DFT results

| Crystal | Case | Method | Remark | Gibbs energy barrier at 25 °C (largest rise from the reactants or any minimum reached first) [kJ/mol] | Log10 of the Eyring rate per bond in s⁻¹ (25 °C, 1 mol/L of etchant) |
|---|---|---|---|---|---|
| NH3-assisted hydrolysis of the Si–O bond in the SiO2 cluster model SiF3-OSiH3 in aqueous solution | 3 further explicit waters, etchant at 1 mol/L, associative path | r2SCAN-D4/SMD//B3LYP-D4 | this method missed its lab check | 45.1 | 4.9 |